First-principles data

Within PET-OMat-S (machine-learned potential), In2Co3Ni3C2 in No. 115 is found to have an atomic volume of 11.4 Å³/atom.
Within PBEsol, Sc2GaAlO6 in P-6m2 is found to have an atomic volume of 10.6 Å³/atom.
Within PET-OMAD-S (machine-learned potential), CSi9 in I-4m2 (remark: without LO-TO splitting) is found to have a highest Γ-point phonon frequency of 579 cm⁻¹.
Within PBE, Sc5AlN6 in C2/m (-2% biaxial strain in the (001) plane) is found to have a total energy per atom referenced to zero strain of 13.77 meV per atom and a mean in-plane stress (negative in compression) of -9.929 GPa.